Computed values

Formula; Symmetry; System; Method; Result
Ti2GeAs3; P-4m2; using the Hf2GeAs3 cell parameters; r2SCAN meta-GGA; density of states within about 0.2 eV of the Fermi level 0.412 states/eV per atom
HfTi2Se6; C2/m; -; r2SCAN-L; density of states within about 0.2 eV of the Fermi level 0.154 states/eV per atom
TiW2Al6; C222; at p = 12 GPa; DFT-LDA; density of states within about 0.2 eV of the Fermi level 0.782 states/eV per atom
Li3SbS4; I4/mmm; -; DFT (PBEsol); density of states within about 0.2 eV of the Fermi level 0.545 states/eV per atom
Co3Ni; P63/mmc; ε = -2.4% along [1-100], all other strain components zero; r2SCAN meta-GGA; "density of states within about 0.2 eV of the Fermi level 0.536 states/eV per atom; spin polarisation near the Fermi level -54.19 %; largest spin moment on one atom 1.828 μB"
Co2NiCu; P21/m; +3% uniaxial strain along [100], other dimensions held; r2SCAN meta-GGA; "density of states within about 0.2 eV of the Fermi level 0.910 states/eV per atom; spin polarisation near the Fermi level -67.09 %; largest spin moment on one atom 2.006 μB; energy relative to the unstrained cell 9.453 meV/atom; uniaxial stress, positive in tension 8.633 GPa"
Al5N3PAs; R3m; -; mBEEF; density of states within about 0.2 eV of the Fermi level 0.085 states/eV per atom
ScIrCoSn; F-43m; -; r2SCAN meta-GGA; "density of states within about 0.2 eV of the Fermi level 0.309 states/eV per atom; mean Fermi velocity 5.544 10⁵ m/s; spin polarisation near the Fermi level 66.03 %; shear modulus (Hill average) 74.41 GPa; Young's modulus (Hill average) 193.5 GPa; elastic constant C11 227.7 GPa"